Computed values

[r2SCAN meta-GGA] melt-quenched amorphous InGaZnO4 (quench rate 3 K/ps), O atom (bonded to 2 Ga and 1 Zn; 3.18 Å from the defect) at an O vacancy with one H 4.4 Å away (charge +1; as H on metal; the missing O was bonded to 2 Ga and 1 Zn; the metals nearest to the vacant site are Ga at 1.8 Å, Ga at 2.0 Å, Zn at 2.7 Å, Zn at 2.9 Å and Zn at 3.2 Å) (remark: not checked against measurements; a learned potential made the glass; without the cell's charged background, about 0.2 eV higher per unit of positive charge; with the core hole its sign may differ): O 1s BE shift (initial state only) vs. mean O BE of the defect-free film = 0.00 eV, initial-state oxygen 1s core-electron binding energy minus that of the same atom without the defect = -0.02 eV
[LAK on r2SCAN geometries] anatase TiO2 (I41/amd) with a 1.56% Si fraction on the Ti sublattice (4.6×10²⁰ cm⁻³), neutral dopants on a regular lattice, r2SCAN cell of the dopant-free crystal, SOC off (remark: not checked against measurements): number of free carriers per dopant atom in the host bands = 0.00